Calculated properties

r²SCAN predicts that NbMgCa₄O₆ (C2/m, monoclinic) has a mean bond length at the Mg site for 6-fold coordination of 2.230 Å and a mean bond length at the Ca site for 6-fold coordination of 2.383 Å. HSE gives Ag₂ZnMg₃F₁₀ (Cm, monoclinic) a mean bond length at the Mg site for 6-fold coordination of 2.011 Å and a mean bond length at the Zn site for 6-fold coordination of 2.056 Å. r²SCAN gives Mg3CoF8 (C2/m) a mean bond length at the Mg site for 6-fold coordination of 1.984 Å. r²SCAN predicts that Ag₂Mg₄CaSr (Pmm2, orthorhombic) has a mean bond length at the Mg site for 6-fold coordination of 2.941 Å.